Computed values

At the DFT-HSE06 level, C8H7ClO2 [P21/c, monoclinic] shows a computed smallest valence-to-conduction band separation at the same k-point of 5.28 eV and a computed SOC-corrected band gap of 5.28 eV. At the DFT-HSE06 level, cesium potassium magnesium chloride (Cs3KMg2Cl8) [P-3m1, trigonal] shows a computed smallest valence-to-conduction band separation at the same k-point of 6.43 eV and a computed SOC-corrected band gap of 6.39 eV. According to DFT-r2SCAN, lithium actinium titanium oxide (LiAc3Ti2O9) [P-3m1, trigonal] has an average partial charge on lithium by Bader partitioning of 0.90 e, an average partial charge on actinium by Bader partitioning of 2.29 e, an average partial charge on titanium by Bader partitioning of 2.29 e and an average partial charge on oxygen by Bader partitioning of -1.37 e. At the DFT-HSE06 level, KPaTe2Cl [P21/m, monoclinic] shows a computed smallest valence-to-conduction band separation at the same k-point of 2.30 eV. According to DFT-r2SCAN, ZrMnSb2 [P-3m1] has a zirconium 4d occupation number per atom of 3.1, an EF-referenced center of mass of the occupied Zr 4d partial DOS of -2.26 eV, a manganese 3d occupation number per atom of 5.5, an EF-referenced center of mass of the occupied Mn 3d partial DOS of -3.43 eV, an antimony 5s occupation number per atom of 1.6 and an EF-referenced center of mass of the occupied Sb 5s partial DOS of -9.70 eV. According to r2SCAN+SOC, CrFe4Ir [F-43m] has a net spin magnetization of 1.16 T. At the DFT-r2SCAN level, the La-Al compound LaAl2 [P63/mmc, hexagonal] shows a heat of formation of -0.5 eV atom⁻¹. In the lab, LaAl2 (Fd-3m) shows a formation enthalpy of -36 kcal/mol (298 K). At the r2SCAN+rVV10 level, KY2I7 [Cmmm] shows an average atomic basin volume of potassium from Bader analysis of 27.5 Å^3, an average atomic basin volume of yttrium from Bader analysis of 15.8 Å^3 and an average atomic basin volume of iodine from Bader analysis of 51.0 Å^3.